reaction Hf(NH2)CpCl2* → HfCp(NH)Cl2* + H* on Hf/N-terminated HfN(100); rev-vdW-DF2 (remark: this method puts whole depositions too far uphill); reaction energy for separately adsorbed reactants and products -0.04 eV